DFT results

We ran DFT-PBEsol on Zr₂WMoN₄ [Cm] (biaxial ε∥ = -1%, (001) plane) and found that its density of states N(E) averaged over approximately EF ± 0.2 eV is 0.326 states/eV per atom, its elastic strain energy is 4.751 meV atom⁻¹ and its direction-averaged in-plane stress σip (positive for tension) is -6.774 GPa.

When Sn3Ge4Si3 [Cm] is calculated with DFT-r2SCAN, the density of states N(E) averaged over approximately EF ± 0.2 eV is 0.035 states/eV per atom.